Computed values

Compound & Space group & Case & Theory & Remark & E_surf [J m-2] \\
\hline
tetragonal MnAu3 & I4/mmm & (100)-oriented surface, film 6.0 angstroms in thickness & DFT (LDA) & doubtful: it includes the strain energy of another functional's geometry & 1.91 \\
orthorhombic ZrGe (zirconium monogermanide) & Cmcm & (010)-oriented surface, film 5.0 angstroms in thickness & DFT-r2SCAN & - & 1.34 \\